Simulation summary

At the HSE06 hybrid DFT level, Rb6CdBr8F32 (space group P222) shows a calculated band gap of 4.6 eV.